formula, symmetry, case, functional, result
MgPb3SnS5, "R3m, No. 160", -2.4% uniaxial strain along [0001], DFT (r2SCAN), strain energy Es 2.931 meV/atom; uniaxial stress (tension positive) -1.559 GPa
GaAl2N3, "I-4m2, No. 119", -2% biaxial strain in the (001) plane, DFT-LDA, strain energy Es 7.857 meV/atom; mean in-plane stress (negative in compression) -6.159 GPa
LiNbO3-type ZnTiO3, R3c, +1.5% biaxial strain in the (0001) plane, DFT (r2SCAN), strain energy Es 5.673 meV/atom; mean in-plane stress (negative in compression) 5.841 GPa
Mg2AgGaTe4, "I-42m, No. 121", +1.5% uniaxial strain along [001], DFT (r2SCAN), strain energy Es 0.583 meV/atom; uniaxial stress (tension positive) 0.395 GPa
InSnSb, "P63mc, No. 186", -1.2% uniaxial strain along [0001], HSEsol+SOC, strain energy Es 0.938 meV/atom; uniaxial stress (tension positive) -0.720 GPa
α-As2Te3, -, +2% biaxial strain in the (001) plane, r2SCAN+D4+SOC, strain energy Es 3.951 meV/atom; mean in-plane stress (negative in compression) 1.028 GPa
ordered PtI0.5Br1.5, "P1, No. 1", -3% biaxial strain in the (001) plane, PET-MAD-S 1.6 (machine-learned potential), strain energy Es 2.758 meV/atom; mean in-plane stress (negative in compression) -0.512 GPa
chalcopyrite AgGaSe2, -, "+2.4% uniaxial strain along [110], other dimensions held", PET-OMAD-S+D3(BJ) (machine-learned potential), strain energy Es 4.115 meV/atom; uniaxial stress (tension positive) 2.234 GPa